formula, space group, case, theory, remark, result
Li2CaGe, Fm-3m, -, r2SCAN+D3(BJ)-ATM, -, average volume per atom 17.5 Å³ per atom
HfBC, P-6m2, -, MACE-MPA-0 (machine-learned potential), doubtful: it relaxed to a cell whose proportions differ from the given one's by over 8%, average volume per atom 9.0 Å³ per atom
Y4Co4Ga, C2/m, "(010) surface, 6.0 Å film", HISS, -, calculated band gap 0.00 eV
Ga2SiS, I-42d, "Sb substitutional on Si, with 25% antimony", HSE, -, calculated maximum bandgap in the neighbourhood of the Fermi energy 1.710 eV; calculated E_gap (HOMO-LUMO) 0.000 eV
Ni2CuAl, R-3m, "Ag substituting for Ni (next to 3 Al and 9 Ni), 25% Ag", AM05, -, mean density of states in a window of roughly ±0.4 eV centred on E_F 0.966 states/eV per atom; degree of spin polarisation around E_F -11.58 %; net magnetic moment of the simulation cell (spin only) 0.359 μ_B; largest on-site spin moment 0.312 μ_B
Cu3Al, P6_3/mmc, -, MGGAC, -, calculated band gap 0.00 eV
MgAuIn, F-43m, -, MACE-MPA-0 (machine-learned potential), -, lowest zone-centre optic mode frequency (negative when imaginary) 112.3 cm-1
Na2In2GeSe6, Cc, "neutral Na antisite on the In site (site 2 of 2), 44-atom simulation cell, with respect to the elemental phases", r²SCAN, -, ΔE_f 2.24 eV